DFT results

the reaction Ti(CH3CH(CH3)O)2* + H* → Ti(CH3CH(CH3)O)* + CH3CH(CH3)OH* on Si-terminated C49-TiSi2(021) (axes a < c < b) was studied in RPBE//rev-vdW-DF2 (remark: this method puts whole depositions too far uphill; the surface itself rearranges), where its reaction energy relative to isolated adsorbed species, without coadsorbate interactions equals 0.54 eV.
an isolated Fe adatom on H-covered Si(111) (H bound 1:1 to the top-layer Si atoms) (including any reaction with the surface) was studied in rev-vdW-DF2 (remark: the same calculation in r2SCAN+rVV10 missed its lab check; it reacts with the surface, and a lower structure may well be missing), where its adsorption energy relative to the isolated gas-phase atom (positive = exothermic) equals 2.80 eV.
Within r²SCAN + SOC, Nb$_6$Zn$_7$ in R$\bar{3}$m (r2SCAN structure) is found to have a ρλ along the a axis at constant λ of 37.1 ×10⁻¹⁶ Ω m², a ρ₀λ product along c (constant mean free path approximation) of 24.8 ×10⁻¹⁶ Ω m² and a ρ·λ (constant-MFP model, with ρ taken as 3/Tr σ) of 31.9 ×10⁻¹⁶ Ω m².
Within LAK on r²SCAN geometries, an In atom (bonded to 5 O at 2.02 to 2.61 Å) in amorphous In-Ga-Zn oxide (In:Ga:Zn = 4:2:3) (defect-free, quenched sample 2) (remark: such values missed their lab check, which had only other elements; a learned potential made the glass) is found to have a quadrupole coupling constant C_Q of ¹¹⁵In of 205 MHz.
An H atom (neighbours Ga at 1.52 Å (which has 3 O), Zn at 2.23 Å (4 O); nearest O at 2.11 and 2.54 Å) at interstitial H (charge -1; as H on metal; nearest metals Ga at 1.5 Å, Zn at 2.2 Å, Zn at 2.3 Å, Zn at 2.9 Å and Zn at 3.4 Å) in amorphous Ga-Zn oxide (Ga:Zn = 1:2) was studied in r2SCAN (remark: such values missed their lab check, which had only other elements; a learned potential made the glass; usually not the lowest form at this charge), where its nuclear quadrupole coupling constant C_Q of ²H equals 0.079 MHz and its asymmetry parameter of the nuclear quadrupole interaction equals 0.09.
A B interstitial defect (B$_{i}$) in cubic diamond (C) was studied in DD-RSH-CAM, where its nearest-neighbour B–C distance, charge state +1 equals 1.32 Å.
hydrogen transfer from adsorbed CH$_2$C to the Si-terminated TiSi(210) surface (b < c < a setting) to form adsorbed CHC was studied in rev-vdW-DF2 (remark: not checked against measurements), where its reaction energy relative to isolated adsorbed species, without coadsorbate interactions equals 0.31 eV.
Within r²SCAN+rVV10 on rescaled rev-vdW-DF2 geometries, Ni in place of one Si atom 0.4 Å below the Si-terminated NbSi2(10-12) surface (Ni relaxes off the site) (remark: the same calculation in rev-vdW-DF2 missed its lab check on pure metals) is found to have a substitutional incorporation energy of Ni from its ferromagnetic elemental solid, with the displaced Si placed in solid Si of 1.07 eV and an E$_{segr}$ from a like site at 4.1 Å depth to this site (negative if exothermic) of -0.38 eV.
Within optB88-vdW//rev-vdW-DF2, the reaction CF4* → CF3* + F* on Ru(0001) (remark: the same calculation in rev-vdW-DF2 missed its lab check) is found to have an activation energy from the adsorbed reactant of 1.54 eV and an E$_a$,app (from the gas-phase reactant) of 1.33 eV.
Within r²SCAN+rVV10, hydroxylated monoclinic ZrO$_2$ ($\bar{1}$11) slab, 4.5 bridging OH per nm², 1.5 OH per nm² replaced by F (1.33 nm² cell) is found to have a mean atoms-in-molecules (AIM) charge by Bader partitioning for added F with Zr coordination number 1 of -0.79 e and an average F–Zr distance for added F with 1 bonded Zr neighbours of 2.062 Å.
Within harmonic transition-state theory on rev-vdW-DF2, dissociation of adsorbed AlHI$_2$ into adsorbed AlHI and an adsorbed I atom on Al-terminated γ-TiAl(110) (remark: this method missed its lab check on barriers) is found to have a base-10 logarithm of the forward reaction rate constant in s⁻¹ at 200 °C of 10.2, a base-10 logarithm of the forward reaction rate constant in s⁻¹ at 300 °C of 10.6, a base-10 logarithm of the forward reaction rate constant in s⁻¹ at 400 °C of 10.9, a log10 of the reverse reaction rate per site in s⁻¹ at unit coverages and 300 °C of 12.3 and a log10 of the reactive sticking coefficient at 300 °C of 0.0.
Within PBEsol on r²SCAN+rVV10 geometries, a shorted capacitor of wurtzite Al0.67Sc0.33N (0001) on Ti-ended TiN(111) and under Ru(0001) (8 cation planes thick, ordered alloy with zigzag chains of the rarer cation, rock-salt TiN and hcp Ru strained to fit the film, abrupt single-domain model) (remark: not checked against measurements; the bottom electrode is strained by up to 5.6%) is found to have a shift in the average of the top and bottom electron barriers on switching the polarization from down to up of -0.43 eV and a [E(P↑) − E(P↓)]/A of -1.45 J/m².
LuSi in Cmcm was studied in r²SCAN + SOC (remark: not checked against measurements), where its ballistic-limit conductance per cross-sectional area, current crossing the (111) plane equals 0.572 ×10¹⁵ S/m² and its ballistic conductance per area, mean over all planes equals 0.469 ×10¹⁵ S/m².
the gas-phase reaction Si(CH3)3(NHSi(CH3)3) + B(OH)(OSiH3)2 → Si(CH3)3(OB(OSiH3)2) + Si(CH3)3(NH2) (second reactant: a molecular model of boron's hydroxyl; surface modeled: silica) was studied in ωB97M-V//ωB97X-D3(BJ), where its Eckart tunneling correction factor for the highest transition state at 100 °C equals 1, its Eckart tunneling correction factor for the highest transition state at 200 °C equals 1, its Eckart tunneling correction factor for the highest transition state at 300 °C equals 1 and its Eckart tunneling correction factor for the highest transition state at 400 °C equals 1.
Within HSE06, HfO$_2$ (polar orthorhombic, No. 29) doped with La and Nb on 3.12% and 3.12% of the cation sites respectively (stress-free, one quasi-random Hf30LaNbO64 cell, single domain, axis 1 the long one and 3 along the polarization as counted from fluorite) (remark: not checked against measurements) is found to have a piezoelectric strain coefficient d$_{33}$ of -1.8 pm/V, a piezoelectric strain coefficient d$_{31}$ of -5.5 pm/V, a piezoelectric strain coefficient d$_{32}$ of -1.3 pm/V, a piezoelectric strain coefficient d$_{15}$ of -4.1 pm/V, a piezoelectric strain coefficient d$_{24}$ of 6.1 pm/V and a d$_{33}$,f of a substrate-clamped film along the c axis of -3.55 pm/V.
A Si atom (in H7NSi3; bonded to 3 H and N) of reacted trisilylamine (split into H7NSi3 (on Co and Si), H (on Co) and H (on Co and Si)) on adsorbate-free CoSi$_2$(111) cut to expose an intact Si-Co-Si sandwich layer (coverage 0.91 per nm²) was studied in r²SCAN+rVV10 (remark: other products may be lower), where its interatomic distance between bonded Si and H atoms equals 1.48 Å, its interatomic distance between bonded Si and N atoms equals 1.78 Å and its height above the topmost non-hydrogen atom of the adsorbate-free surface equals 3.0 Å.
Within ωB97M-V//ωB97X-D3(BJ), the electron-induced ion-pair dissociation of gaseous W(CO)$_5$(OH$_2$) into CO⁺ and W(CO)$_4$(OH$_2$)⁻ (remark: not checked against measurements) is found to have a reaction threshold energy from thermochemistry at 0 K of 14.59 eV.
Within B2GP-PLYP-D3(BJ)//ωB97X-D3(BJ), the gas-phase ion-pair formation e⁻ + GeCl(NMe2)2 → Ge(NMe2)2⁺ + Cl⁻ + e⁻ (remark: not checked against measurements) is found to have a reaction threshold energy from thermochemistry at 0 K of 6.01 eV.
a pair of neutral Li and S atoms in vacuum (lowest electronic state found, classical scattering by the repulsive part of the potential, by centre-of-mass energy) was studied in scalar-relativistic r²SCAN (remark: not checked against measurements), where its σ$_m$ at 100 eV equals 1.39 Å², its σ$_m$ at 300 eV equals 0.672 Å², its σ$_m$ at 1000 eV equals 0.247 Å² and its σ$_m$ at 3000 eV equals 0.0761 Å².
An O atom (bonded to 2 In, 1 Ga and 1 Zn; 3.42 Å from the defect) at an O vacancy (charge 0; the missing O was bonded to 2 In, 1 Ga and 1 Zn; nearest metals Zn at 1.4 Å, In at 2.3 Å, In at 2.4 Å, Ga at 2.4 Å and Zn at 3.5 Å) in amorphous In-Ga-Zn oxide (In:Ga:Zn = 2:1:1) was studied in r2SCAN (remark: not checked against measurements; a learned potential made the glass; it may ionize in a larger cell; with the core hole its sign may differ), where its initial-state chemical shift of the O 1s binding energy from its mean in the defect-free film equals 0.13 eV and its change in the atom's initial-state O 1s binding energy on introducing the defect equals 0.26 eV.
the gas-phase reaction WOF4(OH2) → WOF4 + H2O was studied in a collision-limit estimate on r²SCAN-D4//PBE0-D3(BJ) (remark: not checked against measurements), where its log10 of an upper bound on the high-pressure rate constant in s⁻¹ at 200 °C equals 8.7, its log10 of an upper bound on the high-pressure rate constant in s⁻¹ at 300 °C equals 10.0 and its log10 of an upper bound on the high-pressure rate constant in s⁻¹ at 400 °C equals 10.9.
Within TASK, near-interfacial V_O defect containing 2 added H atoms, a-Al$_2$O$_3$ on a-InGaZn$_4$O$_7$ (6.4 Å into the amorphous InGaZn4O7 from interface 1) (remark: one site in one model; shallow levels aren't counted; the passivant doesn't stay bonded at the defect; a nearby site is lower; a lower state of another sort isn't counted; includes a wider rearrangement of the stack) is found to have an equilibrium trap charge state with E$_F$ at E$_v$ of a-InGaZn$_4$O$_7$ of 4 e and a defect charge state with the Fermi level at the conduction band edge of amorphous InGaZn$_4$O$_7$ of 0.00 e.
an Mo atom inserted into amorphous Nb$_2$O$_5$ (charge +6, mean over cells) was studied in r2SCAN (remark: a learned potential made the glass; a saddle is unconfirmed), where its QTAIM charge of Mo at the transition state of migration equals 2.80 e, its total magnetic moment at the transition state of migration equals 0 μ_B, its d$_{NN}$(Mo) at the migration transition state equals 1.79 Å and its E$_{strain}$ of the glass (transition state of migration) equals 15.60 eV.
adsorbed BO on the Ni-terminated (100) surface of δ-Ni$_2$Si (axis convention b < a < c) was studied in RPBE//rev-vdW-DF2 (remark: the same calculation in rev-vdW-DF2 missed its lab check), where its energy of formation from BH$_3$(g), H$_2$O(g) and H$_2$(g) equals -1.63 eV.